Simulation summary

Formula, Symmetry, Case, Theory, Formation enthalpy [eV]
Pb3SnTe4, P4/mmm, "neutral vacancy on the lead sublattice (V_Pb), 2h position, fractional coordinates 0.5, 0.5, 0.25, under lead-rich conditions", r2SCAN+rVV10, 0.99
CaNb4O11, P6_322, "neutral vacancy on the oxygen sublattice (V_O), 4f position, fractional coordinates 1/3, 2/3, 0.03, oxygen-rich environment", r2SCAN, 4.23
LaNi2Si, R-3m, "neutral La vacancy, La-rich", r2SCAN, 3.39
NiV2S4, C2/m, "neutral vacancy on the sulfur sublattice (v_S), under S-rich conditions, 4i site with fractional coordinates 0.37, 0, 0.02", r2SCAN, 2.36
Sc5Pd4Ag, P4/mmm, "neutral Pd vacancy, site 2h at 0.5 0.5 0.1, Pd-rich", r2SCAN, 2.18
Pd5InAs, P4/mmm, "neutral vacancy on the indium sublattice (V_In), under indium-rich conditions", r2SCAN, 3.29
Cs3CeHo2Te6, C2/m, "neutral Ho vacancy, Ho-rich", r2SCAN+rVV10, 6.25
MgAl2SiN4, I-42m, "neutral vacancy on the magnesium sublattice (V_Mg), under magnesium-rich conditions", r2SCAN, 6.63